Calculated properties

[DFT (PBEsol)] amorphous SiO2 with 4.1 OH per nm², band of the symmetric C-H stretch of CH3 bonded to Si (2 modes per cell) at the reacting site after the step O-H* + SiMe3(NEt2) → O-SiMe2(NEt2)* + CH4, 1.5 nm² cell (remark: one small patch, and a learned potential made the glass; the product may have lower forms): mean bond distance of the stretching bonds = 1.103 Å